DFT results

formula; space group; case; functional; remark; result
Nb2O6V(100) surface; P4_2/mnm; 3 O termination above Nb2V; r²SCAN; -; outward relaxation of surface O atoms relative to the slab center 0.09 Å
MoRb2S4(100) surface; Pnma; RbS2 termination above S, half a plane of Mo and Rb, from the bulk band edges; r2SCAN+rVV10; -; ionization energy 5.9 eV
Ca3OSi; Imma; Ca self-interstitial; r2SCAN with HSE06 band edges; further charges may be stable; "double donor level (2+/+) above Ev 0.58 eV; double donor level (2+/+) below Ec 0.01 eV; donor level (+/0) above Ev 0.59 eV; donor level (+/0) below Ec 0.00 eV"
AuBaGdSe3(010) surface; Cmcm; half a plane of Ba termination above 2 Se; r2SCAN+rVV10; -; outward relaxation of surface Ba atoms relative to the slab center -0.51 Å
Mg2Pt(110) surface; I4/mcm; half a plane of Mg termination above Mg; r²SCAN; -; surface energy σ 1.1 J m⁻²
Br4KPu; C2/m; -; r2SCAN+rVV10; -; atomic volume 36 Å³ per atom
4H-CSi; P6_3mc; defect pair of C on the Si site and a F atom occupying a C lattice site; r²SCAN; -; metastable triple acceptor level (2-/3-) above Ev 2.73 eV
LaPd2Ge2; I4/mmm; (103) surface, ending in Pd over Ge; r²SCAN; -; vacuum work function 3.9 eV